Simulation summary

Formula  Symmetry  Case  Method  Remark  Result
beta-Sn  I41/amd  at 2 GPa  PBEsol  -  density of states N(E) averaged over approximately E_F ± 0.2 eV 0.448 states/eV per atom; average Fermi velocity 13.25 10⁵ m/s; orientationally averaged unscreened plasma frequency 9.369 eV; basal-plane Drude plasma energy ħω_p 9.627 eV; Drude plasma energy ħω_p along the c axis 8.830 eV; product of resistivity and electron mean free path, averaged over directions 8.053 10⁻¹⁶ Ω m²
TiTa2NbO8  No. 71  +2% uniaxial strain along [100]  PET-OMat-S (machine-learned potential)  -  E_strained − E_unstrained 2.413 meV per atom; applied uniaxial stress (σ > 0 for tension) 3.230 GPa
Hf3V2N5  No. 71  -  SevenNet-l3i5 (machine-learned potential)  without LO-TO splitting  ω_max(Γ) 513 cm^-1
ZrSi2N4  No. 9  -  PBE0@PBE  -  calculated minimum direct band gap 3.968 eV